Calculated properties

At the r2SCAN level, MnYSr2S5 (Cmc2_1) (for T = 300 K) shows a Λ_median of heat-carrying phonons of 15 nm, a κ-weighted median phonon speed of 2.2 km s⁻¹ and a κ-weighted median phonon relaxation time of 5.8 ps.